DFT results

DFT (r2SCAN) gives B_Si at the Σ5 (310)[001] STGB in diamond-cubic Si (most stable site, charge 0, one solute atom per 0.94 nm²) (remark: a carrier is delocalized, so it depends on the cell's size) a shortest B-Si distance from the solute of 2.04 Å, a Bader charge of the B solute of -1.72 e and a Voronoi volume of the B solute of 14.3 Å³.